Compound  Functional  Interfacial separation [angstrom]
Co (0001)/MoB (112)  r2SCAN+rVV10  1.66
Ir (111)/YVO4 (110)  r2SCAN+rVV10  1.81
Rh (111)/SnO2 (110)  r2SCAN+rVV10  1.68
Pd (001)/Si2N2O (110)  r2SCAN+rVV10  1.72